Calculated properties

We ran r²SCAN on the (010) surface of Cs2SrZn2S4 [C2/m] (4.1 Å film) and found that its surface formation energy is 0.45 J m-2. We ran HSE on the (0001) surface of Co3Ga2Al2 [R-3m] (19.2 Å film) (remark: doubtful: it includes the strain energy of another functional's geometry) and found that its surface formation energy is 1.54 J m-2.